DFT results

compound	symmetry	system	functional	result	experiment
orthorhombic BaSr3Cd4Bi4S2	No. 38	-	r2SCAN	formation enthalpy -0.74 eV per atom	-
zinc blende aluminum arsenide	-	(001)-plane biaxial strain: -3%	PBEsol	static k value 11.4	unstrained AlAs (F-43m): static permittivity 10.06 (300 K)